{"compound": "Ta₂Pd₃", "space_group": "Fmmm, No. 69", "method": "PBEsol+DMFT", "largest screened d-shell local moment in the paramagnetic phase [μ_B]": 0.025, "max. instantaneous d moment [μ_B]": 0.826, "mass enhancement m*/m": 1.013}
{"compound": "Nb₃WO₈", "space_group": "Pm3̄m, No. 221", "system": "uniaxial [111] strain of +1.6%", "method": "r²SCAN", "lowest zone-center optical phonon frequency (negative if imaginary) [cm^-1]": -173.3}